{"compound": "ordered Mo0.25W0.75Au2", "space_group": "#44", "method": "DFT (r2SCAN)", "mean interatomic distance between tungsten and its 12 nearest neighbouring atoms [Å]": 2.860}